At the MACE-MPA-0 (machine-learned potential) level, Al2AsP (P-4m2) (-1.5% uniaxial deformation along [110]) shows an energy relative to the unstrained cell of 1.050 meV/atom and a uniaxial stress, positive in tension of -0.997 GPa. According to DFT-LDA, La2SSe2 (P-6m2) (-0.5% isotropic strain within the (10-10) plane) has an energy relative to the unstrained cell of 0.409 meV/atom and a mean in-plane stress, positive in tension of -0.345 GPa. According to rev-vdW-DF2, PbZnS2 (R-3m) (-1.5% isotropic strain within the (0001) plane) has an energy relative to the unstrained cell of 3.183 meV/atom and a mean in-plane stress, positive in tension of -1.307 GPa. At the SevenNet-0 (machine-learned potential) level, a 2D form of Mo2Te3S (both in-plane lattice constants changed by +1.2%) shows an energy relative to the unstrained cell of 2.644 meV/atom and a mean in-plane stress, positive in tension of 0.958 N/m. At the DFT-LDA level, Se (selenium) (P3121) ((0001) plane strained biaxially by +3%, remaining dimensions unchanged) shows an energy relative to the unstrained cell of 5.723 meV/atom and a mean in-plane stress, positive in tension of 1.630 GPa. According to rev-vdW-DF2, Ge3BiGaTe6 (R3m) (-2.4% isotropic strain within the (0001) plane) has an energy relative to the unstrained cell of 7.164 meV/atom and a mean in-plane stress, positive in tension of -1.638 GPa. At the GGA-PBEsol level, Ca4GeN4 (P21/c) (+3% isotropic strain within the (010) plane) shows an energy relative to the unstrained cell of 15.48 meV/atom and a mean in-plane stress, positive in tension of 5.184 GPa. At the PET-MAD-S 1.6 (machine-learned potential) level, Cs2Pb2Cl3IBr2 (Pmm2) (+1% isotropic strain within the (001) plane) shows an energy relative to the unstrained cell of 1.098 meV/atom and a mean in-plane stress, positive in tension of 0.429 GPa. At the SevenNet-l3i5 (machine-learned potential) level, Pt2Ru3 (I4/mmm) (+1.6% biaxial strain in the (001) plane, other dimensions held) shows an energy relative to the unstrained cell of 13.76 meV/atom and a mean in-plane stress, positive in tension of 8.906 GPa. According to PET-OMAD-S (machine-learned potential), NaSn2As2 (R-3m) (+1.5% isotropic strain within the (0001) plane) has an energy relative to the unstrained cell of 3.502 meV/atom and a mean in-plane stress, positive in tension of 1.437 GPa. At the SevenNet-0 (machine-learned potential) level, Hf5AlSiC3 (R3m) ((0001) plane strained biaxially by +2%, remaining dimensions unchanged) shows an energy relative to the unstrained cell of 13.05 meV/atom and a mean in-plane stress, positive in tension of 6.447 GPa. At the revTPSS level, HfMoP2 (Imm2) (-3.6% uniaxial strain along [100]) (remark: doubtful: it includes the strain energy of another functional's geometry) shows an energy relative to the unstrained cell of 10.77 meV/atom. According to PET-MAD-S 1.6 (machine-learned potential), La3Ni4Si4 (Immm) ((001) plane strained biaxially by +1%, remaining dimensions unchanged) has an energy relative to the unstrained cell of 2.386 meV/atom and a mean in-plane stress, positive in tension of 2.015 GPa. According to PBE+D3(BJ), TiVCl6 (P-31m) (-0.8% uniaxial strain along [0001]) (remark: doubtful) has an energy relative to the unstrained cell of 0.505 meV/atom. According to PET-OMat-S (machine-learned potential), Co3PtNi3 (R3m) (ε = +2% along [0001], all other strain components zero) has an energy relative to the unstrained cell of 5.138 meV/atom and a uniaxial stress, positive in tension of 6.820 GPa. At the PET-MAD-S 1.6 (machine-learned potential) level, a 2D form of GeBi2Te4 (both in-plane lattice constants changed by +3%) shows an energy relative to the unstrained cell of 10.38 meV/atom and a mean in-plane stress, positive in tension of 2.279 N/m. According to PET-OMAD-S (machine-learned potential), BiPd (Cmc21) (+1% biaxial strain in the (001) plane) has an energy relative to the unstrained cell of 1.522 meV/atom and a mean in-plane stress, positive in tension of 1.173 GPa. At the modified Tersoff (force field) level, 4H-silicon (P63/mmc) (+3% isotropic strain within the (11-20) plane) shows an energy relative to the unstrained cell of 20.79 meV/atom and a mean in-plane stress, positive in tension of 4.629 GPa. At the EAM (force field) level, CoAg (P-6m2) (-1% biaxial strain in the (11-20) plane) shows an energy relative to the unstrained cell of 1.715 meV/atom and a mean in-plane stress, positive in tension of -1.897 GPa. At the GGA-PBE level, BaPbZr2O6 (Pmm2) (+2% isotropic strain within the (001) plane) shows an energy relative to the unstrained cell of 8.778 meV/atom and a mean in-plane stress, positive in tension of 4.828 GPa. According to PET-OMat-S (machine-learned potential), KMnP (P4/nmm) (-1.5% biaxial strain in the (001) plane) (remark: not the ground state) has an energy relative to the unstrained cell of 2.049 meV/atom and a mean in-plane stress, positive in tension of -0.824 GPa. At the PET-OMAD-S (machine-learned potential) level, ZrW5N6 (P-31m) (+1% uniaxial strain along [1-100], other dimensions held) shows an energy relative to the unstrained cell of 1.666 meV/atom and a uniaxial stress, positive in tension of 5.098 GPa. According to GFN1-xTB (tight binding), Ti4V3N7 (C2/m) (-1% uniaxial deformation along [100]) has an energy relative to the unstrained cell of 0.726 meV/atom and a uniaxial stress, positive in tension of -2.337 GPa. At the DFT-LDA level, TiWO5 (Amm2) (+3% biaxial strain in the (010) plane) shows an energy relative to the unstrained cell of 31.90 meV/atom and a mean in-plane stress, positive in tension of 13.05 GPa. At the GGA-PBEsol level, Ag3Cu2Cl5 (C2/m) (-2% biaxial strain in the (010) plane) shows an energy relative to the unstrained cell of 2.507 meV/atom. At the GFN1-xTB (tight binding) level, fluorite-type nickel disilicide (-1.5% uniaxial deformation along [001]) shows an energy relative to the unstrained cell of -0.195 meV/atom and a uniaxial stress, positive in tension of 0.110 GPa. According to PET-MAD-S 1.6 (machine-learned potential), Ti3NiSi4 (Pm) (+1% isotropic strain within the (001) plane) has an energy relative to the unstrained cell of 1.893 meV/atom and a mean in-plane stress, positive in tension of 2.024 GPa. According to GGA-PBE, LaYPt4Ga4 (P4mm) (+1% isotropic strain within the (001) plane) (remark: doubtful: it includes the strain energy of another functional's geometry) has an energy relative to the unstrained cell of -3.186 meV/atom. At the SevenNet-l3i5 (machine-learned potential) level, GaAlSb2 (R3m) (-2.25% uniaxial deformation along [0001]) shows an energy relative to the unstrained cell of 2.553 meV/atom and a uniaxial stress, positive in tension of -1.200 GPa. At the GGA-PBEsol level, wurtzite CdSe (P63mc) (+0.8% biaxial strain in the (11-20) plane) shows an energy relative to the unstrained cell of 0.591 meV/atom and a mean in-plane stress, positive in tension of 0.565 GPa. According to r2SCAN meta-GGA, AgCuAu2Sn2 (Cmcm) (+2.4% isotropic strain within the (001) plane) (remark: doubtful) has an energy relative to the unstrained cell of 7.902 meV/atom. At the GGA-PBEsol level, MgO (R-3m) (+1% biaxial strain in the (0001) plane) shows an energy relative to the unstrained cell of 2.098 meV/atom and a mean in-plane stress, positive in tension of 3.853 GPa.